DFT results

According to DD-PBE0 on HSE06 geometries, In on Hf's site next to N on O's site in monoclinic HfO2 [P21/c] (charge -1, spin 1/2, on the O site with 3 Hf at a mean 2.08 Å, about C1 symmetry, nucleus: Hf with 6 O at 2.04 to 2.25 Å and 1 N at 2.16 Å, 2.16 Å from the atom with the most spin) (remark: this charge is never the stable one) has an atomic spin population (Voronoi partitioning) of -0.005 electrons.